Simulation summary

At the harmonic transition-state theory on optB88-vdW//rev-vdW-DF2 level, SiF(a) + H(a) → HF(a) + Si(a) on Ir(111) (remark: the same calculation in rev-vdW-DF2 missed its lab check on barriers) shows a log10 of the forward rate constant in s⁻¹ (200 °C, per site at unit coverages) of -11.2, a log10 of the forward rate constant in s⁻¹ (300 °C, per site at unit coverages) of -7.0, a log10 of the forward rate constant in s⁻¹ (400 °C, per site at unit coverages) of -4.0 and a log10 of the backward rate constant in s⁻¹ (300 °C, per site at unit coverages) of 9.3.

At the harmonic transition-state theory on rev-vdW-DF2 level, the reaction Ru(dmbd)(CO)3* + O* → Ru(dmbd)(CO)2* + CO2* on Ru(0001) precovered with 5.0 O per nm² (1.59 nm² cell, dmbd: 2,3-dimethylbutadiene) (remark: this method missed its lab check on clean surfaces' barriers; only an estimate, as no saddle converged; may be too fast, as any rise to the separated fragments isn't counted) shows a log10 of the forward rate constant in s⁻¹ (200 °C, per site at unit coverages) of -6.3, a log10 of the forward rate constant in s⁻¹ (300 °C, per site at unit coverages) of -2.8 and a log10 of the forward rate constant in s⁻¹ (400 °C, per site at unit coverages) of -0.2.

At the harmonic transition-state theory on rev-vdW-DF2 level, *CH2COH → *CHCOH + *H over Rh(111) (remark: this method missed its lab check on barriers) shows a log10 of the forward rate constant in s⁻¹ (200 °C) of 11.3, a log10 of the forward rate constant in s⁻¹ (300 °C) of 11.6, a log10 of the forward rate constant in s⁻¹ (400 °C) of 11.8 and a log10 of the backward rate constant in s⁻¹ (300 °C, per site at unit coverages) of 7.3.

According to harmonic transition-state theory on RPBE//rev-vdW-DF2, the CH3CH2C(O)CHCHCCH* + O* → CH3CHC(O)CHCHCCH* + OH* step on the (110) surface of Mo (remark: the barrier may be too low, as DFT didn't follow the whole path) has a log10 of the forward rate constant in s⁻¹ (200 °C, per site at unit coverages) of -4.4, a log10 of the forward rate constant in s⁻¹ (300 °C, per site at unit coverages) of -1.4, a log10 of the forward rate constant in s⁻¹ (400 °C, per site at unit coverages) of 0.7 and a log10 of the backward rate constant in s⁻¹ (300 °C, per site at unit coverages) of 7.3.